vdW-DF3-opt1 gives CdNaP (P63/mmc) an average volume per atom of 22.1 Å^3/atom.